First-principles data

When a pair of substitutional silicon (replacing ruthenium) and interstitial carbon atoms in Ru in P6$_{3}$/mmc, hexagonal (96-site supercell, 4.50 Å apart, sharing 1 host neighbour, C beside 6 Ru) is calculated with r²SCAN, the shortest C-Ru distance is 1.98 Å.